Computed values

Compound	Space group	Case	Functional	Result
RbAlTe$_{2}$	I4/mcm	-	r²SCAN+rVV10	bulk modulus 23 GPa
(110)-oriented Ga$_{8}$SbAs$_{7}$ surface	F$\bar{4}$3m	-	DFT (r2SCAN)	surface energy 0.67 J/m2
Sn3Te	P4/mmm	-	r²SCAN+rVV10	shear modulus 30 GPa; Young's modulus 75 GPa
Ag$_{2}$InGaSe$_{4}$	I$\bar{4}$	-	G0W0@r²SCAN	complexity factor of the electrons by G0W0 0.9; electron mass by G0W0, in the lightest direction 0.11 mₑ; electron mass by G0W0, in the heaviest direction 0.11 mₑ; assured complexity factor of the electrons by G0W0 0.9; assured density-of-states mass of the electrons by G0W0 0.11 mₑ
Na$_{3}$CoO$_{3}$	P$\bar{1}$	-	DFT (r2SCAN)	largest atomic moment 2.67 μB; magnetisation 0.00 T; lead of parallel spins over the best other order -5 meV per magnetic atom
Sc$_{2}$Au	Pnma	-	DFT (r2SCAN)	shear modulus 36 GPa; Young's modulus 95 GPa
Sr$_{2}$Ta$_{15}$O$_{32}$	R$\bar{3}$	-	DFT (r2SCAN)	calculated band gap 0.00 eV
BaZnB$_{2}$O$_{5}$	C2	-	DFT (r2SCAN)	lattice thermal conductivity along a at 300 K by the Boltzmann equation in r2SCAN 4.33 W/(m K); lattice thermal conductivity along b at 300 K by the Boltzmann equation in r2SCAN 2.68 W/(m K); lattice thermal conductivity along c at 300 K by the Boltzmann equation in r2SCAN 2.26 W/(m K); free path beyond which half of the heat is carried at 300 K by the Boltzmann equation in r2SCAN 24.9 nm; mean lattice thermal conductivity with one isotope of each element at 300 K by the Boltzmann equation in r2SCAN 3.05 W/(m K); share of the heat-carrying phonons' scattering that is by four-phonon collisions at 300 K by the Boltzmann equation in r2SCAN 19.3 %
Ag$_{2}$ZrTeO$_{6}$	R$\bar{3}$	-	a learned potential, quasi-harmonic to first order, on a structure that the potential relaxed and DFT didn't	mean linear thermal expansion at 300 K by a learned potential 7.8 10⁻⁶/K; mean linear thermal expansion from 300 to 1000 K by a learned potential 9.0 10⁻⁶/K; mean Grüneisen parameter at 300 K by a learned potential 1.57; thermal pressure coefficient at 300 K by a learned potential 4.26 MPa/K; thermal expansion along a at 300 K by a learned potential 8.5 10⁻⁶/K; thermal expansion along b at 300 K by a learned potential 8.5 10⁻⁶/K
(210)-oriented tetragonal tungsten bronze Sr$_{3}$Nb$_{5}$O$_{15}$ surface	-	-	DFT (r2SCAN)	surface energy 1.00 J/m2
Bi$_{4}$MgO$_{9}$	P2/c	-	DFT (r2SCAN)	net moment 0.00 μB/atom
Na2Zn2O3	P43212	temperature: 100	DFT (r2SCAN)	lattice thermal conductivity along c at 100 K by the Boltzmann equation in r2SCAN 13.51 W/(m K)